First-principles data

Task: estimate the CCSD(T)//ωB97X-D3(BJ) result for the gas-phase dissociation TaO(OH) → Ta(OH) + O (remark: not checked against measurements; spin-contaminated).
Answer: bond dissociation energy at 0 K 8.17 eV

Q: What does CCSD(T)//ωB97X-D3(BJ) give for the gas-phase dissociation SiMe3(iPr) → SiMe3 + iPr (remark: not checked against measurements)?
A: The bond dissociation energy at 0 K is 3.65 eV.

Task: estimate the ωB97M-V//ωB97X-D3(BJ) result for the removal of one hydrogen atom from an isolated MoHCl4 molecule to leave MoCl4 (remark: not checked against measurements).
Answer: bond dissociation energy at 0 K 1.24 eV

Task: estimate the ωB97M-V//ωB97X-D3(BJ) result for the loss of C2H4 from Ru(C2H4)(CO)4 to give Ru(CO)4 in the gas phase (remark: not checked against measurements).
Answer: bond dissociation energy at 0 K 1.24 eV

Task: estimate the B2GP-PLYP-D3(BJ)//ωB97X-D3(BJ) result for the gas-phase dissociation HfCl4(NMe3) → HfCl3(NMe3) + Cl (remark: not checked against measurements).
Answer: bond dissociation energy at 0 K 5.19 eV

Task: estimate the PBE0-D3(BJ)//ωB97X-D3(BJ) result for the gas-phase dissociation VF4 → VF3 + F (remark: not checked against measurements; a structure keeps a stray imaginary mode).
Answer: bond dissociation energy at 0 K 4.55 eV

Task: estimate the PBE0-D3(BJ)//ωB97X-D3(BJ) result for the loss of OH from SiH(OH)2 to give SiH(OH) in the gas phase (remark: not checked against measurements).
Answer: bond dissociation energy at 0 K 4.00 eV

Q: What does PBE0-D3(BJ)//ωB97X-D3(BJ) give for the gas-phase dissociation GaH3(NMe3) → GaH3 + NMe3 (remark: not checked against measurements)?
A: The bond dissociation energy at 0 K is 1.05 eV.

Task: estimate the CCSD(T)//ωB97X-D3(BJ) result for the removal of one iodine atom from an isolated GaFI molecule to leave GaF (remark: not checked against measurements).
Answer: bond dissociation energy at 0 K 0.65 eV

Q: What does r2SCAN-D4//ωB97X-D3(BJ) give for the removal of one iodine atom from an isolated SiF2I molecule to leave SiF2 (remark: not checked against measurements)?
A: The bond dissociation energy at 0 K is 1.52 eV.

Q: What does B2GP-PLYP-D3(BJ)//ωB97X-D3(BJ) give for the gas-phase dissociation Sb(OEt) → Sb + OEt (remark: not checked against measurements; a structure keeps a stray imaginary mode)?
A: The bond dissociation energy at 0 K is 2.52 eV.

Q: What does B2GP-PLYP-D3(BJ)//ωB97X-D3(BJ) give for the gas-phase dissociation Si(vinyl)F → SiF + C2H3 (remark: not checked against measurements)?
A: The bond dissociation energy at 0 K is 3.64 eV.

Task: estimate the ωB97M-V//ωB97X-D3(BJ) result for the gas-phase dissociation Zr(OH)2 → Zr(OH) + OH (remark: not checked against measurements; a ground state's spin is unsure).
Answer: bond dissociation energy at 0 K 5.32 eV

Task: estimate the r2SCAN-D4//ωB97X-D3(BJ) result for the gas-phase dissociation GaCl2(NMe2) → GaCl2 + NMe2 (remark: not checked against measurements).
Answer: bond dissociation energy at 0 K 2.90 eV

Task: estimate the r2SCAN-D4//ωB97X-D3(BJ) result for the loss of OH from MoF4(OH) to give MoF4 in the gas phase (remark: not checked against measurements).
Answer: bond dissociation energy at 0 K 3.59 eV

Q: What does B2GP-PLYP-D3(BJ)//ωB97X-D3(BJ) give for the gas-phase dissociation P(NH2) → P + NH2 (remark: not checked against measurements; a ground state's spin is unsure)?
A: The bond dissociation energy at 0 K is 3.07 eV.

Q: What does PBE0-D3(BJ)//ωB97X-D3(BJ) give for gas-phase TaS homolysis to Ta and S (remark: not checked against measurements; includes a large, rough spin-orbit shift; a ground state's spin is unsure; an atom's spin-orbit lowering may be too small)?
A: The bond dissociation energy at 0 K is 5.44 eV.

Task: estimate the B2GP-PLYP-D3(BJ)//ωB97X-D3(BJ) result for the removal of one oxygen atom from an isolated CrO2 molecule to leave CrO (remark: not checked against measurements; the double hybrid and the other functionals disagree; spin-contaminated).
Answer: bond dissociation energy at 0 K 6.05 eV

Task: estimate the PBE0-D3(BJ)//ωB97X-D3(BJ) result for the removal of one nitrogen atom from an isolated H2CN molecule to leave CH2 (parent molecule: methaniminyl radical) (remark: not checked against measurements).
Answer: bond dissociation energy at 0 K 6.43 eV

Q: What does ωB97M-V//ωB97X-D3(BJ) give for the removal of one fluorine atom from an isolated CF2BrCF2Br molecule to leave CF2BrCFBr (parent molecule: 1,2-dibromotetrafluoroethane) (remark: not checked against measurements)?
A: The bond dissociation energy at 0 K is 4.92 eV.

Q: What does B2GP-PLYP-D3(BJ)//ωB97X-D3(BJ) give for the gas-phase dissociation dmp → (CH3)2NCH2CH2CH + H (parent molecule: 3-dimethylaminopropyl radical) (remark: not checked against measurements; a ground state's spin is unsure)?
A: The bond dissociation energy at 0 K is 4.56 eV.

Task: estimate the B2GP-PLYP-D3(BJ)//ωB97X-D3(BJ) result for the removal of one fluorine atom from an isolated TiF(OH)3 molecule to leave Ti(OH)3 (remark: not checked against measurements).
Answer: bond dissociation energy at 0 K 5.80 eV

Q: What does r2SCAN-D4//ωB97X-D3(BJ) give for the loss of PF3 from RhH(PF3) to give RhH in the gas phase (remark: not checked against measurements)?
A: The bond dissociation energy at 0 K is 2.27 eV.

Task: estimate the r2SCAN-D4//ωB97X-D3(BJ) result for the gas-phase dissociation AlMe2(nPr) → AlMe2 + nPr (remark: not checked against measurements).
Answer: bond dissociation energy at 0 K 3.01 eV

Task: estimate the B2GP-PLYP-D3(BJ)//ωB97X-D3(BJ) result for the removal of one bromine atom from an isolated GeH2Br molecule to leave GeH2 (remark: not checked against measurements).
Answer: bond dissociation energy at 0 K 2.49 eV

Q: What does ωB97M-V//ωB97X-D3(BJ) give for the gas-phase dissociation IrCp(PMe3) → IrCp + PMe3 (remark: not checked against measurements)?
A: The bond dissociation energy at 0 K is 2.85 eV.

Q: What does B2GP-PLYP-D3(BJ)//ωB97X-D3(BJ) give for the gas-phase dissociation RhCp(CO) → RhCp + CO (remark: not checked against measurements; a ground state's spin is unsure)?
A: The bond dissociation energy at 0 K is 2.28 eV.

Q: What does r2SCAN-D4//ωB97X-D3(BJ) give for the gas-phase dissociation Al(O)Me → AlMe + O (remark: not checked against measurements)?
A: The bond dissociation energy at 0 K is 5.43 eV.

Task: estimate the CCSD(T)//ωB97X-D3(BJ) result for the gas-phase dissociation InCl2(OH) → InCl2 + OH (remark: not checked against measurements).
Answer: bond dissociation energy at 0 K 3.56 eV

Q: What does CCSD(T)//ωB97X-D3(BJ) give for the gas-phase dissociation PdCp → Pd + Cp (remark: not checked against measurements; a structure keeps a stray imaginary mode)?
A: The bond dissociation energy at 0 K is 1.99 eV.

Q: What does B2GP-PLYP-D3(BJ)//ωB97X-D3(BJ) give for the gas-phase dissociation NiO(OH) → Ni(OH) + O (remark: not checked against measurements; spin-contaminated; an electronic state is unsure)?
A: The bond dissociation energy at 0 K is 3.91 eV.

Q: What does PBE0-D3(BJ)//ωB97X-D3(BJ) give for the gas-phase dissociation GeH3F → GeH3 + F (remark: not checked against measurements)?
A: The bond dissociation energy at 0 K is 5.19 eV.